| formula | symmetry | system | functional | theoretical band gap [eV] | expt. |
|---|---|---|---|---|---|
| Hf3Ru2Pd | - | (101) slab, about 12 Å thick ({310} on the underlying cubic axes), with Co for the outermost Ru | hybrid DFT (HSE06) | 0.00 | - |
| rhombohedral WS2 | - | - | HSEsol | 1.53 | optical gap 2.07 eV (3R) |
| Ba2In2Bi2P | C2/m | (010) face, 10.8 Å film | hybrid DFT (HSE06) | 0.00 | - |
| FeCo3 | R-3m | (11-20) face, 4.9 Å film | HISS | 0.00 | - |